Relaxed structures from a DFT study of these cases:
- a Si vacancy with added H near the interface of Si3N4 on Si(001)
- a Si vacancy near the interface of Si3N4 on Si(001)

They can include metastable forms and reference structures, such as a clean host or a free molecule. Learned potentials proposed many of the starting structures, and made any amorphous part.

A periodic cell (H18N72Si162, charge -2), relaxed in HSE06:
252
Lattice="11.5491 0 0 0 11.5491 0 0.5542 0.4135 28.1478" pbc="T T T"
N 6.845 3.537 0.034
Si 6.558 8.944 0.001
N 11.393 5.031 0.112
N 6.538 10.629 0.111
H 0.042 6.012 0.256
N 4.022 3.987 0.439
N 4.139 0.232 0.545
Si 9.703 0.447 0.791
Si 9.746 8.471 0.899
Si 9.911 4.545 0.984
Si 2.472 3.491 1.128
Si 5.616 3.811 1.206
Si 2.532 11.534 1.212
Si 2.826 7.714 1.366
Si 5.621 11.405 1.391
Si 5.227 7.827 1.553
Si 9.956 2.345 2.228
Si 2.122 5.654 2.378
Si 9.775 6.377 2.38
Si 5.882 5.796 2.532
Si 9.651 10.169 2.47
Si 5.969 1.908 2.568
Si 2.171 9.643 2.585
Si 2.261 1.814 2.688
Si 5.715 9.672 2.929
Si 8.019 2.124 3.737
Si 0.173 6.014 3.74
Si 0.195 2.112 3.805
Si 7.881 6.014 3.797
Si 0.104 9.84 3.793
Si 3.966 5.74 3.918
Si 7.835 9.804 3.955
Si 4.132 1.898 4.062
Si 3.847 9.703 4.239
Si 0.165 0.181 5.225
Si 7.896 0.222 5.247
Si 7.931 4.029 5.153
Si 0.173 4.054 5.16
Si 0.164 7.878 5.19
Si 4.043 3.884 5.329
Si 7.851 7.844 5.276
Si 3.949 7.664 5.353
Si 4.003 0.089 5.514
Si 9.807 0.12 6.644
Si 2.065 3.966 6.612
Si 6.014 3.967 6.598
Si 9.819 3.978 6.585
Si 9.801 7.793 6.614
Si 2.017 0.144 6.727
Si 6.011 0.132 6.715
Si 2.024 7.785 6.665
Si 5.931 7.775 6.652
Si 2.048 2.083 8.047
Si 5.975 2.085 8.033
Si 9.806 2.06 8.01
Si 5.966 5.85 8.018
Si 2.059 5.86 8.019
Si 9.806 5.867 8.01
Si 2.069 9.708 8.026
Si 5.964 9.701 8.019
Si 9.802 9.707 8.012
Si 7.881 2.046 9.412
Si 4.016 2.067 9.375
Si 11.708 2.051 9.433
Si 7.876 5.832 9.4
Si 11.719 5.841 9.41
Si 4.012 5.866 9.364
Si 4.019 9.7 9.37
Si 7.868 9.667 9.4
Si 11.722 9.669 9.413
Si 4.015 11.642 10.691
Si 7.834 11.628 10.723
Si 11.742 11.623 10.73
Si 7.894 3.942 10.842
Si 4 3.974 10.781
Si 11.741 3.961 10.831
Si 7.851 7.732 10.785
Si 11.74 7.734 10.809
Si 4.014 7.765 10.767
Si 9.783 11.6 12.017
Si 9.78 7.723 12.126
Si 2.137 11.6 12.095
Si 5.892 11.574 12.106
Si 5.907 3.92 12.169
Si 2.121 3.957 12.23
Si 9.846 3.96 12.216
Si 2.131 7.743 12.203
Si 5.915 7.706 12.179
Si 9.862 1.928 13.414
Si 9.823 9.693 13.367
Si 5.831 1.945 13.471
Si 2.137 1.952 13.491
Si 5.889 9.644 13.519
Si 2.054 9.706 13.504
Si 5.897 5.789 13.633
Si 9.843 5.891 13.626
Si 2.166 5.854 13.694
Si 7.863 1.939 14.601
Si 7.921 9.666 14.73
Si 11.643 10.129 14.74
Si 11.767 1.932 14.818
Si 3.96 9.575 14.935
Si 3.962 1.879 14.993
Si 7.858 5.788 14.957
Si 11.774 6.106 15.042
Si 4.073 5.722 15.217
Si 11.649 3.937 16.019
Si 7.899 11.651 15.997
Si 7.848 3.693 16.113
Si 7.96 7.803 16.187
Si 11.844 8.312 16.191
Si 3.954 11.453 16.348
Si 4.219 7.771 16.523
Si 3.948 3.621 16.632
Si 0.369 0.737 16.858
N 1.57 8.948 17.207
Si 9.791 3.198 17.316
H 9.557 9.798 17.334
Si 9.645 0.718 17.438
Si 9.855 8.311 17.397
Si 1.887 10.662 17.383
Si 6.07 11.583 17.466
Si 6.211 8.404 17.581
Si 6.155 3.142 17.675
Si 1.644 3.37 17.672
H 0.76 6.996 18.091
N 3.535 7.463 18.109
N 6.28 10.039 18.25
N 0.981 1.825 18.269
N 6.292 1.484 18.497
Si 1.914 7.823 18.632
N 9.807 4.087 18.88
N 6.667 4.274 18.948
N 1.332 4.577 18.894
N 6.098 7.327 18.943
H 7.028 10.061 18.952
N 4.11 5.138 19.389
Si 4.524 6.833 19.371
H 6.927 6.999 19.411
Si 9.928 11.177 19.528
Si 1.321 10.407 19.631
Si 8.24 4.086 19.672
Si 11.352 4.362 19.733
Si 9.876 8.739 19.689
N 11.182 9.929 19.655
N 2.289 9.092 19.933
Si 0.61 1.486 19.98
Si 2.475 5.18 20.058
Si 6.435 1.72 20.229
Si 5.388 4.321 20.181
N 1.852 6.745 20.196
N 8.751 10.076 20.163
N 10.574 0.903 20.41
H 9.916 1.665 20.537
N 7.847 2.647 20.643
N 0.445 3.022 20.638
N 5.122 2.743 20.705
N 1.599 11.756 20.723
H 3.896 10.22 20.929
N 9.226 7.785 21.015
N 8.387 5.088 21.093
N 4.232 7.271 21.107
Si 2.633 7.937 21.126
H 6.067 8.713 21.08
N 10.988 5.193 21.26
N 6.021 0.637 21.544
Si 8.301 9.239 21.611
N 2.937 4.647 21.711
N 5.731 5.136 21.678
H 6.514 5.775 21.669
Si 9.592 6.198 21.687
N 6.577 9.288 21.748
N 3.962 10.562 21.89
Si 8.289 3.64 22.003
Si 11.238 3.596 22.019
Si 4.235 5.841 22.138
Si 2.625 11.674 22.139
Si 4.898 1.867 22.16
N 3.178 1.749 22.324
Si 5.674 10.657 22.281
N 9.787 2.883 22.404
H 11.442 8.814 22.357
Si 2.483 3.292 22.72
N 2.297 8.27 22.756
H 10.962 11.688 22.778
N 11.226 7.998 22.915
N 0.821 3.16 23.184
N 8.927 9.576 23.24
N 9.275 6.438 23.432
N 7.967 3.84 23.721
Si 1.107 7.537 23.695
N 2.061 11.002 23.696
N 5.432 2.086 23.823
Si 9.788 8.113 23.793
N 10.856 11.592 23.788
N 8.22 1.002 23.876
Si 9.111 2.47 23.906
N 4.19 6.078 23.874
N 1.367 5.917 24.029
Si 2.636 9.383 24.031
N 6.044 10.887 23.996
H 4.355 7.976 24.17
Si 9.208 11.122 24.169
N 3.09 3.648 24.282
Si 6.58 0.936 24.445
H 0.582 5.445 24.463
Si 8.373 5.351 24.481
N 4.237 8.921 24.53
Si 2.811 5.309 24.7
Si 0.782 11.632 24.715
Si 12.002 2.843 24.798
N 7.026 6.327 24.884
Si 4.429 2.867 25.024
Si 5.453 5.718 24.975
N 10.298 2.581 25.058
N 1.393 8.563 25.075
Si 5.491 9.816 25.22
N 1.283 1.569 25.505
N 10.112 8.445 25.5
N 5.195 4.214 25.751
N 11.947 4.183 25.865
N 8.801 10.866 25.85
N 9.098 4.916 26.022
Si 11.695 9.092 26.126
N 11.912 10.774 26.087
N 6.564 1.034 26.194
Si 10.321 3.782 26.237
N 3.911 1.787 26.284
N 6.976 8.86 26.267
Si 8.825 9.248 26.32
Si 6.754 7.101 26.432
N 2.792 5.401 26.458
N 5.162 6.586 26.54
N 4.718 10.606 26.487
Si 2.293 1.764 26.914
H 3.947 10.1 26.897
Si 7.984 0.398 27.03
Si 5.012 0.665 26.966
Si 4.418 5.121 27.04
Si 1.411 4.626 27.139
H 10.298 3.277 27.616
Si 8.559 5.095 27.683
N 7.754 6.592 27.695
Si 11.994 11.092 27.769
N 9.014 1.328 27.916
N 2.053 3.228 27.914
N 11.616 9.265 27.926
N 8.849 8.999 28.026
N 2.022 11.922 27.968
H 7.744 2.987 28.132
H 8.362 7.319 28.058
H 2.988 8.29 28.086

A periodic cell (H18N72Si162, charge +2), relaxed in HSE06:
252
Lattice="11.5491 0 0 0 11.5491 0 0.5542 0.4135 28.1478" pbc="T T T"
N 6.844 3.515 0.033
Si 6.542 8.932 0.03
N 11.396 4.984 0.075
N 6.536 10.621 0.118
H 0.059 5.966 0.191
N 4.024 3.934 0.456
N 4.145 0.219 0.569
Si 9.699 0.444 0.785
Si 9.923 4.528 0.972
Si 9.706 8.458 0.958
Si 2.469 3.452 1.127
Si 5.623 3.796 1.209
Si 2.537 11.519 1.23
Si 2.815 7.723 1.353
Si 5.632 11.407 1.405
Si 5.206 7.829 1.561
Si 9.963 2.356 2.213
Si 2.126 5.657 2.347
Si 9.777 6.377 2.362
Si 5.885 5.803 2.509
Si 9.632 10.197 2.476
Si 5.983 1.917 2.574
Si 2.171 9.643 2.589
Si 2.266 1.81 2.703
Si 5.718 9.679 2.932
Si 8.032 2.173 3.72
Si 0.188 6.065 3.7
Si 0.202 2.163 3.787
Si 7.88 6.057 3.767
Si 0.103 9.892 3.768
Si 3.971 5.78 3.891
Si 7.828 9.858 3.954
Si 4.147 1.95 4.058
Si 3.849 9.75 4.23
Si 0.194 4.128 5.115
Si 7.941 4.095 5.119
Si 0.178 7.937 5.145
Si 0.175 0.24 5.187
Si 7.904 0.286 5.219
Si 7.863 7.894 5.242
Si 4.066 3.948 5.318
Si 3.966 7.709 5.324
Si 4.016 0.142 5.496
Si 9.84 4.087 6.522
Si 9.823 0.206 6.591
Si 2.079 4.063 6.572
Si 6.045 4.064 6.583
Si 2.038 7.871 6.618
Si 5.947 7.86 6.615
Si 9.82 7.885 6.556
Si 2.023 0.229 6.685
Si 6.028 0.213 6.68
Si 9.832 2.175 7.909
Si 9.83 5.98 7.948
Si 9.826 9.804 7.944
Si 2.063 2.181 7.984
Si 6.004 2.169 7.985
Si 2.086 5.965 7.979
Si 6.003 5.964 8.004
Si 2.09 9.799 7.972
Si 5.994 9.79 7.974
Si 4.033 2.18 9.294
Si 7.942 2.173 9.318
Si 11.707 2.182 9.337
Si 4.034 6.006 9.329
Si 11.732 5.988 9.344
Si 0.189 9.788 9.343
Si 4.043 9.815 9.303
Si 7.912 9.797 9.335
Si 7.938 6.014 9.371
Si 4.055 0.219 10.601
Si 7.929 0.222 10.627
Si 11.747 0.218 10.621
Si 4.044 4.083 10.694
Si 7.896 4.076 10.721
Si 11.736 4.094 10.722
Si 4.059 7.919 10.729
Si 7.939 7.927 10.781
Si 11.758 7.879 10.755
Si 2.132 0.221 11.948
Si 5.983 0.259 11.939
Si 9.854 11.705 11.985
Si 2.116 4.146 12.076
Si 5.952 4.09 12.076
Si 9.834 4.151 12.079
Si 2.14 7.923 12.129
Si 5.979 7.926 12.12
Si 9.876 7.955 12.172
Si 2.228 2.125 13.327
Si 9.786 2.089 13.269
Si 6.07 9.954 13.343
Si 5.918 2.126 13.372
Si 2.121 9.929 13.393
Si 5.948 5.974 13.505
Si 9.768 6.013 13.532
Si 9.968 9.92 13.534
Si 2.166 5.999 13.559
Si 11.769 2.368 14.402
Si 7.892 2.01 14.611
Si 4.106 10.11 14.591
Si 4.029 2.211 14.842
Si 11.725 6.088 14.832
Si 7.971 9.833 14.752
Si 7.828 5.915 14.923
Si 4.095 6.04 15.004
Si 0.372 10.091 14.99
Si 4.149 8.264 15.939
Si 11.615 3.992 16.035
Si 7.864 3.79 16.067
Si 8.109 11.761 16.084
Si 3.868 0.306 16.196
Si 7.79 7.927 16.16
Si 11.813 8.022 16.198
Si 4.146 3.995 16.453
Si 1.42 11.382 17.112
H 9.664 9.825 17.204
Si 9.765 3.244 17.312
Si 9.748 8.326 17.336
Si 2.323 8.503 17.31
Si 1.929 4.139 17.407
Si 6.051 11.728 17.397
Si 5.899 8.555 17.464
Si 9.986 0.849 17.709
Si 6.206 3.246 17.673
N 1.888 10.033 18.092
N 11.829 0.747 18.181
N 6.062 10.159 18.174
N 6.275 1.589 18.45
N 2.748 7.304 18.487
N 5.623 7.376 18.704
N 9.748 4.132 18.837
H 6.413 6.772 18.901
H 11.593 7.163 18.855
H 6.769 10.101 18.919
N 6.636 4.351 18.968
N 1.331 4.515 18.95
N 4.005 5.061 19.42
Si 4.173 6.796 19.385
Si 1.354 7.309 19.521
N 11.01 9.824 19.583
Si 8.202 4.087 19.705
Si 11.268 4.204 19.712
Si 9.735 8.626 19.658
Si 1.16 10.092 19.702
Si 9.77 11.059 19.687
Si 11.928 1.098 20.034
N 8.578 9.918 20.145
Si 6.406 1.679 20.226
Si 5.352 4.271 20.206
Si 2.482 4.905 20.29
N 11.858 2.754 20.451
N 1.688 8.722 20.464
N 7.811 2.618 20.61
N 1.571 11.514 20.649
N 5.091 2.677 20.703
N 10.447 0.584 20.781
N 1.726 6.328 20.816
H 4.004 10.261 20.817
N 9.239 7.667 21.018
H 9.879 1.361 21.121
N 8.392 5.017 21.134
N 10.965 4.977 21.24
N 4.145 7.138 21.151
H 6.002 8.543 21.175
N 5.982 0.524 21.485
Si 2.581 7.731 21.503
H 6.526 5.743 21.619
N 5.764 5.081 21.664
Si 9.617 6.089 21.727
Si 8.256 9.09 21.66
N 3.08 4.342 21.797
N 6.535 9.133 21.809
N 3.951 10.384 21.828
Si 11.226 3.376 21.958
Si 8.28 3.553 22.019
Si 4.869 1.746 22.151
Si 4.274 5.688 22.212
Si 2.603 11.451 22.153
N 3.153 1.537 22.314
Si 5.657 10.538 22.298
N 9.757 2.73 22.383
H 11.551 8.753 22.512
Si 2.503 3.058 22.812
H 10.951 11.523 22.795
N 11.281 7.918 23.018
N 0.812 2.962 23.123
N 2.392 8.07 23.082
N 8.927 9.468 23.247
N 9.312 6.351 23.45
N 7.984 3.757 23.723
N 2.044 10.821 23.731
N 5.418 1.999 23.799
Si 9.81 8.033 23.846
N 10.85 11.475 23.811
N 8.202 0.902 23.857
Si 9.094 2.364 23.918
N 4.206 5.924 23.904
Si 1.094 7.402 23.905
N 6.018 10.802 23.998
N 1.36 5.761 24.056
Si 9.199 11.031 24.185
N 3.057 3.492 24.35
H 4.386 7.906 24.263
Si 2.633 9.247 24.282
Si 6.566 0.851 24.443
H 0.596 5.25 24.488
Si 8.39 5.272 24.502
Si 2.815 5.171 24.73
N 4.263 8.826 24.673
Si 0.77 11.518 24.745
Si 11.992 2.72 24.786
N 7.041 6.254 24.886
Si 5.485 5.612 25.01
N 10.29 2.487 25.051
Si 4.445 2.76 25.056
N 1.377 8.422 25.284
Si 5.533 9.746 25.288
N 1.29 1.461 25.495
N 10.089 8.377 25.555
N 5.207 4.111 25.769
N 11.958 4.062 25.849
N 8.785 10.805 25.859
N 9.114 4.833 26.025
N 11.899 10.696 26.132
N 6.561 0.983 26.181
Si 10.327 3.688 26.243
Si 11.651 9.024 26.246
N 3.911 1.695 26.297
N 6.965 8.809 26.28
Si 6.762 7.042 26.439
Si 8.804 9.196 26.356
N 2.801 5.315 26.465
N 5.182 6.49 26.548
N 4.742 10.549 26.535
Si 2.292 1.69 26.919
Si 5.026 0.608 26.997
H 4.014 10.018 26.99
Si 7.986 11.916 27.03
Si 1.409 4.542 27.131
Si 4.425 5.038 27.054
H 10.326 3.224 27.632
Si 8.575 5.053 27.685
N 7.786 6.556 27.683
Si 11.986 11.06 27.811
N 9.02 1.311 27.891
N 2.055 3.16 27.917
N 11.586 9.24 28.011
N 2.021 11.872 27.993
H 7.73 2.959 28.126
H 8.369 7.291 28.07
H 2.987 8.324 28.072
N 8.824 8.978 28.063

A periodic cell (H18N72Si163), relaxed in r2SCAN:
253
Lattice="11.5491 0 0 0 11.5491 0 0.5542 0.4135 28.1478" pbc="T T T"
N 6.834 3.527 0.041
Si 6.567 8.948 0.046
N 11.382 5.045 0.107
N 6.555 10.636 0.137
H 0.054 6.018 0.281
N 4.016 3.963 0.461
N 4.143 0.241 0.565
Si 9.709 0.451 0.819
Si 9.739 8.46 0.946
Si 9.91 4.54 0.993
Si 2.458 3.48 1.147
Si 5.613 3.796 1.223
Si 2.534 11.531 1.228
Si 2.8 7.704 1.331
Si 5.625 11.408 1.413
Si 5.203 7.817 1.544
Si 9.952 2.349 2.245
Si 2.099 5.649 2.366
Si 9.754 6.368 2.392
Si 5.865 5.79 2.529
Si 9.626 10.174 2.486
Si 5.966 1.904 2.586
Si 2.139 9.626 2.557
Si 2.244 1.805 2.701
Si 5.691 9.66 2.929
Si 8.01 2.122 3.744
Si 0.155 6.006 3.737
Si 0.182 2.107 3.817
Si 7.857 6.006 3.796
Si 0.084 9.839 3.781
Si 3.941 5.73 3.904
Si 7.807 9.799 3.948
Si 4.116 1.892 4.063
Si 3.806 9.691 4.21
Si 0.142 0.17 5.219
Si 7.868 0.212 5.236
Si 7.903 4.025 5.153
Si 0.151 4.051 5.161
Si 0.139 7.879 5.17
Si 4.016 3.879 5.32
Si 3.911 7.66 5.321
Si 7.823 7.843 5.259
Si 3.965 11.617 5.488
Si 9.778 0.106 6.625
Si 2.042 3.959 6.606
Si 5.982 3.959 6.589
Si 9.79 3.977 6.578
Si 1.997 7.784 6.639
Si 5.889 7.781 6.603
Si 9.775 7.799 6.583
Si 1.991 0.13 6.714
Si 5.968 0.103 6.677
Si 5.92 2.044 7.984
Si 9.768 2.045 7.983
Si 2.021 2.066 8.027
Si 2.032 5.867 7.991
Si 5.919 5.874 7.965
Si 9.771 5.885 7.976
Si 2.043 9.695 8.009
Si 5.922 9.684 7.99
Si 9.767 9.699 7.993
Si 7.817 2.002 9.347
Si 3.984 5.877 9.327
Si 7.82 5.881 9.33
Si 3.986 2.033 9.354
Si 11.675 2.032 9.396
Si 11.686 5.851 9.364
Si 3.989 9.68 9.355
Si 7.823 9.654 9.364
Si 11.691 9.657 9.385
Si 3.985 3.972 10.705
Si 7.77 3.952 10.662
Si 3.992 11.608 10.687
Si 7.789 11.595 10.695
Si 11.716 11.604 10.701
Si 11.693 3.964 10.751
Si 7.794 7.749 10.777
Si 11.702 7.73 10.783
Si 3.988 7.755 10.762
Si 9.689 3.942 11.966
Si 9.753 11.563 11.972
Si 2.103 3.958 12.108
Si 5.882 3.97 12.1
Si 9.741 7.709 12.096
Si 2.102 11.581 12.083
Si 5.866 11.568 12.109
Si 2.09 7.718 12.183
Si 5.867 7.742 12.206
Si 9.723 1.988 13.203
Si 2.14 1.99 13.383
Si 5.848 2.004 13.376
Si 9.638 5.756 13.433
Si 9.763 9.671 13.371
Si 2.092 9.671 13.512
Si 2.127 5.793 13.623
Si 5.853 5.809 13.628
Si 5.818 9.671 13.584
Si 11.646 1.971 14.488
Si 7.845 1.924 14.561
Si 11.571 5.618 14.709
Si 7.883 9.648 14.75
Si 11.673 9.638 14.786
Si 4.003 2.046 14.855
Si 7.814 5.763 14.97
Si 3.858 9.684 15.111
Si 4.024 5.784 15.205
Si 11.585 11.732 15.927
Si 11.657 7.548 15.969
Si 7.888 11.639 15.984
Si 7.885 3.65 16.101
Si 11.673 3.687 16.054
Si 8.006 7.794 16.219
Si 3.986 11.752 16.292
H 1.449 7.144 16.515
Si 4.008 3.718 16.587
Si 4.262 7.801 16.573
Si 1.606 9.399 17.183
Si 9.807 3.083 17.331
H 10.029 9.588 17.275
Si 1.868 0.565 17.361
Si 9.736 0.577 17.359
Si 9.957 8.097 17.487
Si 6.075 11.643 17.457
Si 6.266 8.428 17.624
Si 6.195 3.165 17.673
Si 1.806 3.459 17.705
N 3.62 7.551 18.215
N 6.246 10.082 18.243
N 1.509 10.721 18.278
N 6.325 1.51 18.497
N 1.567 1.871 18.481
N 9.829 4.031 18.871
N 6.685 4.297 18.95
N 1.33 4.68 18.873
Si 2.098 7.939 18.926
N 6.179 7.383 19.024
H 6.963 10.127 18.982
N 4.131 5.178 19.406
H 7.022 7.012 19.439
Si 4.621 6.855 19.457
Si 10.022 11.085 19.533
Si 8.257 4.074 19.677
Si 11.363 4.374 19.734
Si 9.909 8.664 19.789
N 11.209 9.804 19.94
Si 1.301 10.328 19.932
Si 0.777 1.497 20.055
Si 2.493 5.211 20.087
N 8.761 10.039 20.132
N 10.686 0.92 20.233
Si 6.451 1.706 20.242
Si 5.404 4.31 20.189
N 2.469 9.174 20.18
H 10.02 1.687 20.277
N 1.863 6.808 20.256
N 7.865 2.629 20.631
N 0.488 3.046 20.628
N 5.125 2.73 20.697
N 1.596 11.728 20.902
H 6.12 8.809 21
H 3.926 10.265 21.02
N 8.41 5.061 21.1
N 9.2 7.745 21.061
N 4.274 7.238 21.184
N 11.006 5.197 21.259
Si 2.719 7.945 21.306
N 6.049 0.632 21.556
Si 8.312 9.234 21.639
N 2.943 4.655 21.722
N 5.758 5.098 21.697
H 6.546 5.735 21.712
Si 9.595 6.17 21.724
N 6.597 9.297 21.757
Si 8.313 3.606 22.006
Si 11.257 3.584 22.024
N 4.011 10.571 21.994
Si 4.926 1.867 22.178
Si 4.277 5.799 22.199
Si 5.718 10.663 22.338
Si 2.68 11.662 22.283
N 3.205 1.754 22.356
N 9.815 2.846 22.391
H 11.477 8.87 22.47
Si 2.5 3.29 22.75
H 11.015 11.622 22.804
N 2.346 8.241 22.896
N 11.258 8.016 22.971
N 0.836 3.145 23.187
N 8.945 9.561 23.256
N 9.311 6.413 23.462
N 7.993 3.823 23.718
N 5.457 2.079 23.839
Si 1.112 7.528 23.79
Si 9.807 8.099 23.836
N 2.105 10.973 23.811
N 10.884 11.552 23.813
N 8.242 0.989 23.879
Si 9.135 2.452 23.909
N 4.214 6.058 23.91
N 1.372 5.898 24.049
N 6.09 10.875 24.04
H 4.415 7.968 24.203
Si 2.672 9.353 24.18
Si 9.225 11.11 24.194
N 3.109 3.65 24.3
Si 6.609 0.936 24.477
Si 8.389 5.329 24.506
H 0.595 5.415 24.495
N 4.284 8.89 24.614
Si 2.821 5.306 24.736
Si 12.013 2.832 24.809
Si 0.789 11.614 24.778
N 7.048 6.322 24.897
Si 4.448 2.861 25.046
Si 5.482 5.702 25.015
N 10.314 2.558 25.064
N 1.409 8.533 25.183
Si 5.54 9.803 25.276
N 1.292 1.562 25.523
N 10.116 8.43 25.543
N 5.219 4.197 25.781
N 11.956 4.176 25.869
N 8.811 10.861 25.87
N 9.1 4.878 26.04
N 11.892 10.764 26.14
N 6.582 1.05 26.22
Si 11.693 9.078 26.206
N 3.916 1.788 26.298
Si 10.333 3.755 26.255
N 6.987 8.857 26.287
Si 8.83 9.244 26.354
N 2.803 5.398 26.482
Si 6.774 7.097 26.456
N 4.737 10.617 26.511
N 5.186 6.571 26.573
Si 2.297 1.763 26.934
Si 5.022 0.677 26.989
H 3.999 10.093 26.962
Si 7.999 0.403 27.054
Si 4.431 5.109 27.071
Si 1.409 4.628 27.153
H 10.343 3.259 27.631
Si 8.563 5.075 27.702
N 7.784 6.584 27.706
Si 12 11.092 27.822
N 9.036 1.341 27.922
N 2.041 3.224 27.927
H 2.973 8.272 28.044
N 11.623 9.251 27.99
N 2.031 11.919 27.98
H 7.733 2.974 28.136
H 8.387 7.306 28.088
N 8.853 9.001 28.059
